An O atom (bonded to 2 Ga and 2 Zn; 3.01 Å from the defect) at interstitial H (charge -1; as H on metal; nearest metals In at 1.8 Å, Ga at 2.7 Å, Zn at 2.9 Å, Ga at 2.9 Å and In at 2.9 Å) in amorphous phase of InGaZnO4 (3 K/ps quench) was studied in HSE06 on r²SCAN geometries (remark: such values missed their lab check; a learned potential made the glass; usually not the lowest form at this charge; includes a lasting rearrangement of the glass), where its ¹⁷O quadrupole coupling C_Q (eQV_zz/h) equals -3.00 MHz.